Computed values

- P21/c HfO2 with 3.12% of the cations replaced by Ba, charge-balanced by O vacancies at 1.56% site concentration, epitaxially strained to the (001) plane of the polar phase at -3% biaxial strain, in its own lowest-energy orientation, single Hf31BaO63 SQS: r2SCAN+rVV10 average AIM (Bader) charge of Ba 1.52 e, average AIM (Bader) charge of Hf 2.70 e, average AIM (Bader) charge of O -1.35 e
- polar orthorhombic (Pca21) Hf0.5Zr0.5O2 with Ba on 3.12% of the cation sites and compensating vacancies on 1.56% of the O sites, (111)-oriented film at +1% biaxial strain, single Zr16Hf15BaO63 special quasirandom structure: r2SCAN+rVV10 average AIM (Bader) charge of Ba 1.53 e, average AIM (Bader) charge of Hf 2.73 e, average AIM (Bader) charge of Zr 2.68 e, average AIM (Bader) charge of O -1.36 e
- antipolar orthorhombic (Pbca) ZrO2 with Ba on 3.12% of the cation sites and compensating vacancies on 1.56% of the O sites, clamped to the polar phase's (111) plane at -1% biaxial strain, in its own lowest orientation, one quasi-random Zr31BaO63 cell: r2SCAN+rVV10 average AIM (Bader) charge of Ba 1.53 e, average AIM (Bader) charge of Zr 2.68 e, average AIM (Bader) charge of O -1.34 e